Formula, Space group, Method, Bulk modulus [GPa]
trigonal ordered LiSe0.75S0.25, P3m1, MACE-MPA-0 (machine-learned potential), 26
LiAg3TiS4, P-43m, GGA-PBEsol, 39
Pd6AgAu3In2, Cm, GGA-PBEsol, 169
KGaAsH, P3m1, PET-OMAD-S (machine-learned potential), 33
rhombohedral Zn7Se5Te2, R3m, GGA-PBEsol, 60
hexagonal ScRu3B2, P6/mmm, HSE, 257
tetragonal ordered Sn0.1Ge0.3Si0.6, I-4m2, GFN1-xTB (tight binding), 77
Ta2ZnAl, Amm2, GGA-PBEsol, 171